Computed values

O vacancy in the vicinity of the a-InGaZnO₄/a-SiO₂ interface, 1.6 Å into the amorphous SiO2 from interface 1 by DFT (r2SCAN) (remark: one site in one model; one charge is only metastable; a nearby site is lower; a lower state of another sort isn't counted; the same calculation in HSE06 missed its lab check) => +2/+1 trap level above the valence band edge of amorphous InGaZnO₄ 3.90 eV